{"compound": "Cs₂SbBr₅", "space_group": "Pnma, No. 62", "method": "r2SCAN+rVV10", "ΔEf [eV/atom]": -1.43, "observed": "Cs2SbBr5 (phase not stated): formation enthalpy = -264.5 kcal/mol (298 K)"}
{"compound": "NdFeGe₂", "space_group": "P2₁/m, No. 11", "method": "DFT (LDA)", "ΔEf [eV/atom]": -0.62}
{"compound": "BaAg(SO₄)₂", "space_group": "C2/m, No. 12", "method": "DFT-r2SCAN", "ΔEf [eV/atom]": -1.71}
{"compound": "GdZnGa₃", "space_group": "Pm3̄m, No. 221", "method": "r2SCAN+rVV10", "ΔEf [eV/atom]": -0.38}